{"compound": "Cl* on clean Cu(100)", "system": "adsorbate loading of 0.99 per nm²", "method": "rev-vdW-DF2", "shortest Cl(adsorbate)-Cu(surface) bond length [Å]": 2.48}